Formula & Symmetry & System & Theory & Remark & Result \\
\hline
Pb2ZrTiO6 & Pm & P substituting for O (next to 1 Zr), 1 in 18 & DFT-r2SCAN & - & total spin moment ms of the cell 1 μB; maximum local spin moment 0.306 μB \\
WSe2 & - & neutral W_Se in a sheet, supercell of 36 atoms & DFT-r2SCAN & - & total spin moment ms of the cell 2 μB; maximum local spin moment 1.048 μB \\
LuScSi2O7 & C2, No. 5 & neutral V_Si, supercell of 33 atoms & r2SCAN+rVV10 & - & total spin moment ms of the cell 4 μB; maximum local spin moment 0.930 μB \\
Ba2F2BrCl & P4mm, No. 99 & neutral H_i, supercell of 24 atoms & DFT-PBEsol & - & total spin moment ms of the cell 1 μB; maximum local spin moment 0.301 μB \\
B20 CoSi & - & neutral V_Si, supercell of 32 atoms & RPBE & doubtful: the moment doesn't fit the electron count, so bands are partly filled on this k-mesh & total spin moment ms of the cell 3.747 μB; maximum local spin moment 0.339 μB \\
ordered Mg0.5Zn0.5SiN2 & Pc, No. 7 & neutral V_Mg, supercell of 32 atoms & DFT (LDA) & - & total spin moment ms of the cell 1.969 μB; maximum local spin moment 0.384 μB \\
Cd5Se2Te3 & R3m & P substituting for Se (site 2 of 2), 16.7% P & PBE+D3(BJ) & doubtful & total spin moment ms of the cell 0.000 μB; maximum local spin moment 0.000 μB \\
SrSnN2 & P4/nmm, No. 129 & Nb_Sn, 1 out of 8 & DFT-PBE & doubtful: the moment doesn't fit the electron count, so bands are partly filled on this k-mesh & total spin moment ms of the cell 0.704 μB; maximum local spin moment 0.269 μB \\
ScBi2SbTe6 & Cm, No. 8 & neutral Bi_Te (site 1 of 6), supercell of 30 atoms & DFT (LDA) & doubtful & total spin moment ms of the cell 0.000 μB; maximum local spin moment 0.000 μB \\
rhombohedral Al4C3 & - & neutral V_C (6-fold site), supercell of 49 atoms & optB88-vdW & doubtful & total spin moment ms of the cell 2 μB \\
delafossite PdCoO2 & R-3m, No. 166 & Fe_Co, with 25% iron & PW91 & doubtful & total spin moment ms of the cell 0.756 μB \\
wurtzite AlN & P6_3mc, No. 186 & Sn_Al, 1 out of 18 & DFT (LDA) & - & total spin moment ms of the cell 0.926 μB; maximum local spin moment 0.144 μB \\
BeS2 & Cccm, No. 66 & Lu_Be, 12.5% Lu-doped, under +4.5% (001) epitaxial strain & DFT-PBEsol & doubtful & total spin moment ms of the cell 0.333 μB; maximum local spin moment 0.025 μB \\
beta-Si3N4 & P6_3/m, No. 176 & Al_Si, 1 out of 12 & DFT-PBEsol & doubtful: the moment doesn't fit the electron count, so bands are partly filled on this k-mesh & total spin moment ms of the cell 0.776 μB; maximum local spin moment 0.129 μB \\
MgZn2S2Se & P3m1, No. 156 & P_Se, ε_biaxial = +1.5%, strain plane (0001) in the ordered-cell basis, doping level 1/4 & PW91 & doubtful: the moment doesn't fit the electron count, so bands are partly filled on this k-mesh & total spin moment ms of the cell 0.549 μB; maximum local spin moment 0.097 μB \\
SnSSe & P6_3mc, No. 186 & As_Se, ε_biaxial = +0.75%, strain plane (0001) in the ordered-cell basis, doping level 1/8 & HSE06+D3(BJ) & doubtful & total spin moment ms of the cell 1 μB \\